DFT results

Crystal	Space group	Method	Conduction-band effective mass [m0]
orthorhombic LaAg5Te4	Immm	r2SCAN+rVV10	0.06
monoclinic Tl(HF)2(AsF6)	C2/m	r²SCAN	1.00
monoclinic BaWTeO5F2	P21/c	r²SCAN	4.00
monoclinic C10H22MgO2	C2/c	r2SCAN+rVV10	2.70
orthorhombic SrCaSn2O6	Pmn21	r²SCAN	0.40
orthorhombic KHfF5	Immm	r²SCAN	2.90
monoclinic SrYAgSe3	C2/m	r2SCAN+rVV10	0.42
Ca2MgSi2O7	P21/c	r²SCAN	0.48
AlCrV2O6	R3	r2SCAN+U	4.00
orthorhombic RbGe2Cl5	Cmcm	r2SCAN+rVV10	0.29
double perovskite Mn2CrSbO6	-	r2SCAN+U	1.40
C12H22Br2MgN10O6	P-1	r2SCAN+rVV10	12.00
monoclinic Fr2Fe3F8	C2/m	r2SCAN+U	0.46
monoclinic Pb5Bi17O23(PO4)5	Cm	r²SCAN	0.54
orthorhombic Zn4Ta2O9	Pbcn	r²SCAN	0.60
monoclinic CaYCuTe3	P21/m	r2SCAN+rVV10	0.40
triclinic CaBi2F12	P-1	r2SCAN+rVV10	1.20
TiVS3	R-3	r²SCAN	1.90
monoclinic TlAgFeCl5	C2/c	r2SCAN+U+rVV10	43.00
orthorhombic Rb2SiAs2	Ibam	r2SCAN+rVV10	0.75
tetragonal Mg2HgCdSe4	I-42m	r2SCAN+rVV10	0.16
tetragonal cobalt(II) niobate (CoNb2O6)	P42/mnm	r2SCAN+U	2.30
monoclinic Ca3MoO6	C2/m	r²SCAN	1.40
monoclinic K2Au2ThTe4	C2/m	r2SCAN+rVV10	0.46